{"compound": "PdAg4Cd2In", "space_group": "R-3m", "system": "at 4.5 GPa", "method": "DFT-PBE", "atomic volume [Å^3/atom]": 18.0}